Crystal & Symmetry & System & Functional & Remark & Result \\
\hline
Pt2Pd5Al & Pbam & neutral N interstitial, 32-atom cell, from the pure elements & GGA-PBEsol & - & formation enthalpy 1.88 eV \\
Sr2CaPd3Sb4 & P-4m2 & - & AM05 & - & mean density of states in a window of roughly ±0.4 eV centred on E_F 0.430 states/eV per atom \\
IrRhP4 & Pc & - & v2-sregTM & - & onset energy of strong light absorption (abs. coeff. 10/μm) 1.570 eV; reflectivity at 589 nm 45.56 %; real refractive index (589 nm) 4.910; Im(ñ) at 589 nm 1.071; real refractive index (193 nm) 1.962; Im(ñ) at 193 nm 2.455 \\
Rh3CuAl2 & P4/mmm & neutral missing copper atom, 24-atom host supercell & vdW-DF-cx & - & mean density of states in a window of roughly ±0.4 eV centred on E_F 0.663 states/eV per atom \\
NbV2Al & Fm-3m & niobium-site titanium, site fraction 1/8 & GGA-PBEsol & doubtful & total magnetic moment per cell 0.000 μ_B; maximum spin magnetic moment on a single atom 1.477 μ_B \\
Ti3TaC & C2/m & carbon-site silicon, site fraction 1/6 & r2SCAN+rVV10 & - & mean density of states in a window of roughly ±0.4 eV centred on E_F 0.941 states/eV per atom \\
Cd5ZnSe6 & P1 & neutral missing selenium atom (site 4 of 6), 24-atom host supercell & HSE & - & computed largest gap near E_F 1.561 eV; computed HOMO-LUMO energy gap ΔE_HL 1.561 eV \\
Ru3Ir & P63/mmc & (0001) facet, 8.6 Å thick film & GGA-PBEsol & - & E_vac − E_F 5.33 eV \\
TaNbWRu & F-43m & (110) facet, 6.7 Å thick film & r2SCAN+SOC & - & E_vac − E_F 4.65 eV \\
La2SbSe & R-3m & (11-20) facet, 8.9 Å thick film & r²SCAN & - & avg. NN distance r_NN 3.043 angstrom; distance between the top and bottom atomic planes of the slab 7.119 angstrom; shortest nearest-neighbor distance 2.974 angstrom \\
Cd6SSe2Te3 & P-4m2 & neutral antisite cadmium on the tellurium sublattice (site 1 of 2), 24-atom host supercell & r²SCAN & - & total magnetic moment per cell 0.000 μ_B; maximum spin magnetic moment on a single atom 0.000 μ_B \\
Ba3Sc4O9 & R-3m & scandium-site manganese (site 2 of 2), site fraction 1/12 & HSEsol & - & computed largest gap near E_F 2.955 eV; computed HOMO-LUMO energy gap ΔE_HL 2.955 eV; total magnetic moment per cell 4 μ_B; maximum spin magnetic moment on a single atom 3.492 μ_B \\
Ga3NAsSb & Imm2 & (100) facet, 7.5 Å thick film & HSE & - & computed E_g 0.00 eV \\
Ti5Te4 & I4/m & (101) surface, 3.4 Å film & r²SCAN & - & surface energy γ 1.01 J m⁻² \\
Ti3VC2N2 & Cm & neutral interstitial boron, 32-atom supercell, elemental reference states & PET-MAD-S 1.6 (machine-learned potential) & - & formation enthalpy 1.97 eV \\
ordered Cs0.5Rb0.5Cd0.5Hg0.5Sb & P3m1 & neutral interstitial hydrogen, 24-atom supercell, elemental reference states & SevenNet-0 (machine-learned potential) & - & formation enthalpy 0.10 eV \\